## diamond cubic Si (Fd-3m), interstitial Ru, charge +1, spin 1/2, about D2d symmetry, nucleus: Si with 4 Si at 2.35 to 2.38 Å and 1 Ru at 2.77 Å, 2.77 Å from the atom with the most spin, mean of 2 alike
r²SCAN on HSE06 geometries results
remark: rough, as it's sensitive to the k-mesh; the isotropic part lacks core polarization
isotropic hyperfine constant a(²⁹Si): -0.94 MHz
b(²⁹Si) (A∥ = a + 2b): -1.97 MHz